First-principles data

At the LAK ΔSCF on r2SCAN geometries level, an In atom (neighbours O at 1.99, 2.05, 2.09 and 2.11 Å; nearest metal In at 3.21 Å; 3.85 Å from the defect) at interstitial H (charge +1; as a hydroxyl; nearest metals Ga at 2.4 Å, In at 2.7 Å, Ga at 3.3 Å, Zn at 3.5 Å and Ga at 3.7 Å) in underdense amorphous InGaZnO$_{4}$ of density 4.75 g/cm³ (remark: not checked against measurements; a learned potential made the glass; without the cell's charged background, about 0.2 eV higher per unit of positive charge) shows an In 3d chemical shift in binding energy, referenced to the average of all In sites in the defect-free film of 0.21 eV.